Crystal & System & Functional & Remark & Result \\
\hline
β-Si3N4(0001) with 6.0 NH2 and 6.0 NH per nm² & etch step (*N)2(*NH)Ti(NH2) + HF(g) → (*N)2(*NH)TiF + NH3(g) (HF replacing NH2; Ti in place of the reacting Si atom), 1.50 nm² cell & rev-vdW-DF2//r²SCAN+rVV10 & r2SCAN+rVV10 missed its lab check on barriers; a higher saddle may lie on the way; the saddle covers only a later part of the step & activation barrier (from the start of the path) -0.01 eV; transition-state energy (relative to the separated reactants) -1.29 eV; overall barrier (largest rise from any state to a later one, desorption included) 0.22 eV \\
hydroxylated rutile SnO2(110), with 4.7 terminal OH and 4.7 bridging OH per nm² & etch step *Sn + *OH + HF(g) + HF(g) → *Sn-F + HF(g) + H2O(g) (HF turning OH into H2O, with a second HF as the proton's relay), 1.29 nm² surface cell & RPBE//r²SCAN+rVV10 & not checked against measurements; sensitive to the slab's thickness & activation barrier (from the adsorbed state) 1.10 eV; transition-state energy (relative to the separated reactants) 0.47 eV; reverse barrier (from the adsorbed products) 1.30 eV; overall barrier (largest rise from any state to a later one, desorption included) 1.10 eV \\
(101)-oriented alpha-cristobalite SiO$_2$ with a silanol number of 4.9 OH/nm2 (all single silanols) & reaction O-H* + B(OMe)3 → O-B(OMe)2* + MeOH (first ligand exchange), 1.63 nm² supercell & RPBE//r²SCAN+rVV10 & r2SCAN+rVV10 missed its lab check on barriers & activation barrier (from the adsorbed state) 1.30 eV; transition-state energy (relative to the separated reactants) 1.40 eV; reverse barrier (from the adsorbed products) 0.99 eV; overall barrier (largest rise from any state to a later one, desorption included) 1.40 eV \\
hydroxylated α-Al2O3(0001), with 15.3 bridging OH per nm² & reaction O-H* + (O)2WF4* → (O)3WF3* + HF (later ligand exchange; following O-H* + WF6 → O-WF5* + HF and then O-H* + O-WF5* → (O)2WF4* + HF; the grafted W is bonded to two O and one OH of the surface), 1.37 nm² cell & rev-vdW-DF2//r²SCAN+rVV10 & r2SCAN+rVV10 missed its lab check on barriers & activation barrier 0.63 eV; reverse barrier (from the adsorbed products) 0.26 eV; overall barrier (largest rise from any state to a later one, desorption included) 0.85 eV \\
Si$_{0.5}$Ge$_{0.5}$(100)-(2×1), with one H on each dimer atom & etch step H(g) → H (on its neighbour Ge), with the surface's Ge-Ge parted (the first reaction of H• near the Si-Ge back bond of (*Ge)(*Si)SiH2; once the site has reacted with 1 H2), near the site: one Ge atom starts bonded to Si at 2.39, Ge at 2.43, Ge at 2.44, Ge at 2.45 Å, 1.22 nm² cell & r²SCAN+rVV10 & this method missed its lab check on barriers; another bond may react more easily; no saddle was found; one random arrangement of the alloy; semilocal DFT tends to lower or remove radicals' barriers & activation barrier (from the start of the path) 0.00 eV \\
Si(111) with a single hydrogen atom chemisorbed on each first-layer silicon atom & etch step (*Si)3Si(CH3) + H2O(g) → (*Si)2Si(CH3)(OH) + *SiH (H2O breaking the Si-Si back bond), 1.15 nm² surface cell & r²SCAN+rVV10 & this method missed its lab check on barriers & activation barrier (from the adsorbed state) 2.05 eV; transition-state energy (relative to the separated reactants) 1.92 eV; reverse barrier 1.68 eV \\
hydrogen-passivated Ge(100)-2×1 surface with one hydrogen atom on each dimer atom & etch step (*Ge)2(*GeH)Ge(CH3) + H2O(g) → (*Ge)2Ge(CH3)(OH) + *GeH2 (H2O breaking the Ge-Ge dimer bond), 1.28 nm² surface cell & rev-vdW-DF2//r²SCAN+rVV10 & r2SCAN+rVV10 missed its lab check on barriers & activation barrier (from the adsorbed state) 1.25 eV; transition-state energy (relative to the separated reactants) 1.04 eV; reverse barrier 0.90 eV; overall barrier (largest rise from any state to a later one) 1.25 eV \\
bare wz-ZnO(10$\bar{1}$0) surface & reaction SiCl3* → SiCl2* + Cl* (further dissociation; following Si2Cl6 → SiCl3* + SiCl3*; the grafted Si is bonded to one O of the surface; SiCl3 = trichlorosilyl), 1.34 nm² surface cell & rev-vdW-DF2//r²SCAN+rVV10 & not checked against measurements & activation barrier 0.41 eV; reverse barrier 1.11 eV \\
fluorinated bixbyite In2O3(111), with 3.4 F per nm² & ligand transfer F* + Al(CH3)3 → CH3* + AlF(CH3)2, which hands CH3 to a top In atom (originally bonded to 3 O and 3 F; already with 2 CH3 in place of as many F; already 2.7 Å from its original site), 1.78 nm² cell & RPBE//r²SCAN+rVV10 & r2SCAN+rVV10 missed its lab check on barriers; a higher saddle may lie on the way; the reagent may bind far more strongly at the surface's O & activation barrier (from the adsorbed state) 0.26 eV \\
adsorbate-free Ir(111) & reaction OMe* → O* + CH3* (ligand's decomposition on a metal; following MeOH → OMe* + H), 1.02 nm² surface cell & rev-vdW-DF2//r²SCAN+rVV10 & not checked against measurements & activation barrier (from the start of the path) 1.36 eV; reverse barrier 1.54 eV \\
hydroxylated monoclinic ZrO$_2$($\bar{1}$11), with 2.3 terminal OH, 2.3 bridging OH and 2.3 H$_2$O per nm² & reaction O-H* + Si2Cl6 → O-Si(SiCl3)Cl2* + HCl (first ligand exchange; SiCl3 = trichlorosilyl), 1.33 nm² supercell & HSE06-D3(BJ)//r²SCAN+rVV10 & r2SCAN+rVV10 missed its lab check on barriers; a higher saddle may lie on the way; other bonds change too; the saddle covers only a later part of the step & activation barrier (from the start of the path) 0.37 eV; transition-state energy (relative to the separated reactants) -1.44 eV; overall barrier (largest rise from any state to a later one, desorption included) 0.85 eV \\
adsorbate-free Co(0001) & reaction TiCl2* → TiCl* + Cl* (further dissociation; following TiCl4 → TiCl3* + Cl* and then TiCl3* → TiCl2* + Cl*; the grafted Ti is bonded to four Co of the surface), 0.84 nm² surface cell & r²SCAN+rVV10 & not checked against measurements & activation barrier 0.66 eV; reverse barrier 0.04 eV \\
otherwise hydrogen-terminated Ge(001) 2x1 surface & reaction SiH3CH3(g) → SiH3* + CH3* (dissociative adsorption; SiH3 goes to the Sn atom and CH3 to the Ge atom) at the two atoms of one dimer (bare Ge and bare Sn), 2.56 nm² surface cell & HSE06-D3(BJ)//r²SCAN+rVV10 with a ωB97M-V cluster correction & r2SCAN+rVV10 missed its lab check on barriers; the saddle covers only part of the step & activation barrier (from the adsorbed state) 1.53 eV; transition-state energy (relative to the separated reactants) 0.94 eV \\
amorphous InGaZnO$_4$ with 6.9 OH groups per square nanometer & reaction O-AlMeCl* + H2O → O-AlCl(OH)* + CH4 (co-reactant's ligand exchange; following O-H* + AlMe2Cl → O-AlMeCl* + CH4; the grafted Al is bonded to one O and one OH of the surface), 1.16 nm² surface cell & rev-vdW-DF2//r²SCAN+rVV10 & r2SCAN+rVV10 missed its lab check on barriers; a higher saddle may lie on the way; one patch of a glass that a learned potential made; other bonds change too; the barrier may be largely the molecule's release from another site & activation barrier (largest rise from a minimum to a saddle) 1.25 eV; transition-state energy (relative to the separated reactants) 0.46 eV; reverse barrier (largest rise from a minimum to a saddle) 1.99 eV \\
AlN(10-10), with one NH2 on each top Al and one H on each top N & etch step *Al + *NH + HF(g) + HF(g) → *Al-F + *NH-H + HF(g) (HF splitting its H-F bond over Al and NH, with a second HF as the proton's relay), 0.93 nm² cell & HSE06-D3(BJ)//r²SCAN+rVV10 & not checked against measurements; a higher saddle may lie on the way; other bonds change too; the saddle covers only a later part of the step & activation barrier (from the start of the path) 0.62 eV; transition-state energy (relative to the separated reactants) -1.44 eV; overall barrier (largest rise from any state to a later one, desorption included) 1.47 eV \\
clean (111) surface of nickel & etch step HF(g) → F (on 3 Ni) + H (on 3 Ni) (HF breaking its H-F bond), 0.83 nm² surface cell & r²SCAN+rVV10 & not checked against measurements & activation barrier (from the adsorbed state) 0.48 eV; transition-state energy (relative to the separated reactants) 0.22 eV; reverse barrier 1.41 eV; overall barrier (largest rise from any state to a later one) 0.48 eV \\
NH-terminated TiN(111) with NH at every N site of the next layer & reaction N-Ti(C5H5)(NMe2)2* + NH3 → N-Ti(C5H5)(NH2)(NMe2)* + HNMe2 (co-reactant's ligand exchange; following N-H* + TiCp(NMe2)3 → N-Ti(C5H5)(NMe2)2* + HNMe2; the grafted Ti is bonded to one N of the surface), 0.93 nm² surface cell & RPBE//r²SCAN+rVV10 & r2SCAN+rVV10 missed its lab check on barriers; a higher saddle may lie on the way & activation barrier (from the adsorbed state) 1.43 eV; transition-state energy (relative to the separated reactants) 1.12 eV; reverse barrier (from the adsorbed products) 1.50 eV \\
pristine β-Ga$_2$O$_3$(010) & etch step *GaF + HF(g) → *GaF-F + H (on 1 O), where F is shared with Ga (HF splitting its H-F bond; once the site has reacted with 1 HF), 1.37 nm² surface cell & r²SCAN+rVV10 & not checked against measurements; a barrierless path may exist; a higher saddle may lie on the way; a lower path may exist; a surface atom is also pulled from its site; the molecule first splits at other atoms; the saddle covers only a later part of the step; the surface is metastable, as it has a lower form & activation barrier (from the start of the path) 0.62 eV; transition-state energy (relative to the separated reactants) -1.04 eV \\
adsorbate-free Nb(110) & reaction N2H4 → NH2* + NH2* (dissociative adsorption), 1.23 nm² surface cell & rev-vdW-DF2//r²SCAN+rVV10 & r2SCAN+rVV10 missed its lab check on barriers & activation barrier (from the adsorbed state) 0.34 eV; transition-state energy (relative to the separated reactants) -1.21 eV; reverse barrier 3.34 eV \\
ZrSiO$_4$ (amorphous) & reaction Si-O + H2 → Si-H + H-O of one molecule with one Si-O bond, 3-bond average, typical sites & PBE0-D3(BJ) on r²SCAN+rVV10 geometries & barely checked against measurements; a learned potential made the glass; probably about 0.2 eV too low, to judge by coupled cluster on molecules; the search is unsure in glasses with a metal; at some sites the attacked bond doesn't fully break; at some sites it includes the molecule's move from another atom, where it may react more easily & activation barrier (from the molecule's lowest state beside the bond) 2.37 eV \\
GaF$_3$(01$\bar{1}$2) + 1 GaF$_3$ unit & ligand transfer F* + Si(CH3)4 → CH3* + SiF(CH3)3, which hands CH3 to the added Ga atom (originally bonded to 6 F), 2.01 nm² surface cell & r²SCAN+rVV10 & this method missed its lab check on barriers; a higher saddle may lie on the way; a surface atom is also pulled from its site; the barrier may be largely the molecule's release from another site; the saddle covers only part of the step; the saddle may be that of another motion & activation barrier (from the adsorbed state) 1.38 eV; transition-state energy (relative to the separated reactants) 0.31 eV; reverse barrier (from the adsorbed products) 2.43 eV \\
MgF$_2$(110) & ligand transfer F* + AlCl2(CH3) → Cl* + AlFCl(CH3), which hands Cl to a top Mg atom (originally bonded to 5 F), 1.58 nm² surface cell & HSE06-D3(BJ)//r²SCAN+rVV10 & r2SCAN+rVV10 missed its lab check on barriers; no saddle was found; the ligand ends on another atom & activation barrier (from the adsorbed state) 2.37 eV \\
LaF$_3$(0001) & ligand transfer F* + TiCl4 → Cl* + TiFCl3, which hands Cl to a top La atom (originally bonded to 9 F; already with 1 Cl in place of as many F), 1.33 nm² surface cell & r²SCAN+rVV10 & this method missed its lab check on barriers; a lower path may exist; other bonds change too & activation barrier (from the adsorbed state) 0.44 eV; transition-state energy (relative to the separated reactants) -0.84 eV; reverse barrier (from the adsorbed products) 0.76 eV; overall barrier (largest rise from any state to a later one, desorption included) 1.26 eV \\
adsorbate-free Rh(111) & reaction SiCl4 → SiCl3* + Cl* (dissociative adsorption), 0.99 nm² surface cell & r²SCAN+rVV10 & this method missed its lab check on barriers; r2SCAN+rVV10's magnetism here may be an artefact & activation barrier (from the adsorbed state) 0.29 eV; transition-state energy (relative to the separated reactants) -0.49 eV; reverse barrier 2.15 eV; overall barrier (largest rise from any state to a later one) 0.29 eV \\